DFT results

crystal & system & method & remark & result \\
\hline
silanol-terminated SiO$_{2}$ (α-cristobalite, (101) face) with 4.9 single ≡Si–OH sites per nm² & O atom (in C6H15O6Si; bonded to H and O; accepting an H bond from O, donating an H bond to O) of the adsorbed product of the step O-Si(OEt)3* + O3 → O-Si(OEt)2(OCHMe-OOOH)* (earlier: Si(OEt)4 binds at O-H and loses OEt as EtOH), θ = 0.61 nm⁻² & HSE06 ΔSCF on r²SCAN+rVV10 geometries & its lab check passed, but had no case like this; the product may have lower forms; less sure, as electrons probably drifted into a level that the hole pulls down & core-level O 1s binding energy (from the vacuum level of the adsorbate-free surface, calibrated to one measured line) 540.27 eV; core-level O 1s binding-energy shift (relative to the substrate's own line) 2.31 eV \\
hydroxylated wurtzite ZnO(10-10), with 3.0 terminal OH, 3.0 bridging OH and 3.0 H2O per nm² & surface O atom (bonded to H and Zn, and to Ga of the adsorbate; accepting an H bond from O; 0.1 Å above the adsorbate-free surface's top heavy atom) beside the adsorbed product of the step O-H* + GaMe3 → O-GaMe2* + CH4, coverage 0.75 per nm² & PBEsol ΔSCF on r²SCAN+rVV10 geometries & its lab check passed, but had no case like this; the product may have lower forms & core-level O 1s binding energy (from the vacuum level of the adsorbate-free surface, calibrated to one measured line) 536.77 eV; core-level O 1s binding-energy shift (relative to the substrate's own line) 1.72 eV \\
hydroxylated α-Al2O3(0001), with 15.3 bridging OH per nm² & O atom (in C4H10AlO4; bonded to 2 O) of the adsorbed product of the step O-AlMe(OiPr)* + O3 → O-AlMe(OCMe2-OOOH)* (earlier: AlMe2(OiPr) monomer binds at O-H and loses Me as CH4), coverage 0.73 per nm² & r²SCAN ΔSCF on r²SCAN+rVV10 geometries & its lab check passed, but had no case like this; the product may have lower forms; less sure, as electrons probably drifted into a level that the hole pulls down & core-level O 1s binding energy (from the vacuum level of the adsorbate-free surface, calibrated to one measured line) 538.92 eV; core-level O 1s binding-energy shift (relative to the substrate's own line) 4.68 eV; final-state (screening) part of the O 1s shift (relative to the substrate's own line) 0.35 eV \\
Mo(110), with half a layer of O in threefold hollows (2×1) & O atom (bonded to C and Si; one of 2 alike) of intact adsorbed Si(OEt)4, coverage 0.89 per nm² & RPBE ΔSCF on r²SCAN+rVV10 geometries & its lab check passed, but had no case like this; at best metastable, as a reacted form is lower; the hole is probably overscreened in this small cell & core-level O 1s binding energy (from the Fermi level, calibrated to one measured line) 532.69 eV \\
NH$_{2}$/NH-terminated β-Si$_{3}$N$_{4}$(0001) with 6.0 NH$_{2}$ nm⁻² and 6.0 NH nm⁻² & O atom (in C5H4F3O2, which has no bond to the surface; bonded to C; accepting 2 H bonds from N; one of 2 alike) of reacted trifluoroacetylacetone (enol) (split into C5H4F3O2 (with no bond to the surface) and H (on N)), θ = 0.67 nm⁻² & HSE06 ΔSCF on r²SCAN+rVV10 geometries & its lab check passed, but had no case like this; other products may be lower & core-level O 1s binding energy (from the vacuum level of the adsorbate-free surface, calibrated to one measured line) 534.90 eV \\
bare Pt(111) slab & O atom (in C6H5CoO; bonded to C) of the adsorbed product of the step CoCp(CO)2 → Co(C5H5)(CO)* + CO*, θ = 0.94 nm⁻² & PBEsol ΔSCF on r²SCAN+rVV10 geometries & its lab check passed, but had no case like this; not fully relaxed in its magnetic state; the product may have lower forms & core-level O 1s binding energy (from the Fermi level, calibrated to one measured line) 531.15 eV \\
β-phase Ga$_{2}$O$_{3}$ (010) facet with a hydroxyl layer of 5.8 terminally bound and 5.8 bridge-bonded OH per nm² & O atom (bonded to H and C, and to Ga of the surface; donating 2 H bonds to O) of intact adsorbed MeOH, θ = 0.73 nm⁻² & PBEsol ΔSCF on r²SCAN+rVV10 geometries & its lab check passed, but had no case like this & core-level O 1s binding energy (from the vacuum level of the adsorbate-free surface, calibrated to one measured line) 538.62 eV; core-level O 1s binding-energy shift (relative to the substrate's own line) 2.85 eV \\
hydroxyl-terminated MgO(111) with 13.1 bridging OH groups per square nanometer & surface O atom (bonded to 2 H and 3 Mg; donating 2 H bonds to O; 0.3 Å above the adsorbate-free surface's top heavy atom) beside reacted acetylacetone (enol) (split into C5H7O2 (with no bond to the surface) and H (on O)), θ = 1.09 nm⁻² & r²SCAN ΔSCF on r²SCAN+rVV10 geometries & other products may be lower & core-level O 1s binding energy (from the vacuum level of the adsorbate-free surface, calibrated to one measured line) 535.76 eV; core-level O 1s binding-energy shift (relative to the substrate's own line) 3.53 eV; initial-state part of the O 1s shift (relative to the substrate's own line) 2.80 eV; final-state (screening) part of the O 1s shift (relative to the substrate's own line) 0.73 eV \\